DFT results

With RPBE ΔSCF on r²SCAN+rVV10 geometries, we obtain for a surface Ag atom (bonded to 9 Ag, and to C of the adsorbate; 0.1 Å above the adsorbate-free surface's top heavy atom) beside the adsorbed product of the step ZnEt2 → ZnEt* + Et* on adsorbate-free Ag (111) facet (coverage 0.87 per nm²) (remark: its lab check passed, but had no case like this; the product may have lower forms) a core-level Ag 3d5/2 binding energy (from the Fermi level, calibrated to one measured line) of 368.14 eV and a core-level Ag 3d5/2 binding-energy shift (relative to the substrate's own line) of -0.18 eV.